Simulation summary

crystal, system, theory, remark, result
bare Cu(111), "reaction Hf(NEtMe)4 → Hf(NEtMe)3* + NEtMe* (Hf(NEtMe)4 = tetrakis(ethylmethylamido)hafnium) at a full inhibitor layer of butanethiol (bound by BuSH → C4H9S* + ½ H2; 6.1 per nm²), less one molecule per cell,, 1.48 nm² cell, gas at 10 Pa", transition-state theory on rev-vdW-DF2//r2SCAN+rVV10, "not checked against measurements; a surface atom is drawn up, over an unknown barrier; from a constrained structure, not a true saddle; the final products' energy is unknown; with estimated vibrations", "log10 of the net rate per site in s⁻¹, ignoring competing reactions (150 °C) -43.8; log10 of the net rate per site in s⁻¹, ignoring competing reactions (250 °C) -36.5; log10 of the net rate per site in s⁻¹, ignoring competing reactions (350 °C) -31.6"
"methylated a-SiO2 representing SiOCH, with surface densities of 2.8 nm⁻² for Si-CH3 and 1.4 nm⁻² for OH", "reaction OH* + iPrOH → OiPr* + H2O (iPrOH = isopropanol), lateral cell area 1.45 nm², under 10 Pa of gas", transition-state theory on HSE06-D3(BJ)//r2SCAN+rVV10, r2SCAN+rVV10 missed its lab check on sticking probabilities; one patch of a glass that a learned potential made; the slab may have a lower form, "log10 of the net rate per site in s⁻¹, ignoring competing reactions (150 °C) -8.2; log10 of the net rate per site in s⁻¹, ignoring competing reactions (250 °C) -6.9; log10 of the net rate per site in s⁻¹, ignoring competing reactions (350 °C) -6.0; log10 of the net rate per site in s⁻¹, ignoring competing reactions (450 °C) -5.3"